DFT results

| compound | symmetry | case | expt. | theory | remark | result |
|---|---|---|---|---|---|---|
| Pb8K7 | R-3m, #166 | - | - | r²SCAN | - | mean atomic volume 41 Å³/atom |
| post-aragonite BaCO3 | - | - | BaCO3 (witherite, Pnma): formation enthalpy -1213 kJ/mol (298 K) | r²SCAN | - | E_f -2.4 eV atom⁻¹ |
| Sr2Ge3O8 | C2/m | - | - | HSE | - | E_f -2.2 eV atom⁻¹ |
| Gd4O5F2 | R-3m, #166 | transition: Néel | - | r2SCAN fit to orders | - | θCW (fit to energies of magnetic configurations) -20 K |
| V4Ni7Sb4 | P-42m | - | - | r²SCAN | - | volumetric mass density 8.47 g/cm^3; decomposition energy (negative if stable) 151 meV per atom; cohesive energy per atom 4.19 eV atom⁻¹; density of states at the Fermi energy 0.57 per eV per atom |
| RhTa2B2 | P4/mbm, #127 | - | - | GGA-PBE | - | mean atomic volume 12 Å³/atom |
| LiSc2NbC2 | R-3m | - | - | r²SCAN | - | mean atomic volume 16 Å³/atom |
| InCu4Mn | P63mc, #186 | - | - | r²SCAN | - | volumetric mass density 8.55 g/cm^3; decomposition energy (negative if stable) -15 meV per atom; cohesive energy per atom 3.60 eV atom⁻¹; density of states at the Fermi energy 0.27 per eV per atom |
| Ir4Cu3BiO12 | Im-3, #204 | - | - | r²SCAN | the magnetic order is undecided | net spin moment 0.3 Bohr magnetons per atom |
| BaHg(CO3)2 | P21/c | - | - | an optimally tuned hybrid (PBE-based) | - | tuned short-range Fock exchange fraction α 34.4 %; Wannier spread Ω of the orbital used for tuning 1.78 Å² |
| CrNiF6 | R-3, #148 | - | - | r2SCAN+U+rVV10 | - | volumetric mass density 4.15 g/cm^3; decomposition energy (negative if stable) -40 meV per atom |
| ZnSr2Ge2O7 | P-421m, #113 | - | - | r2SCANh | - | E_f -2.4 eV atom⁻¹ |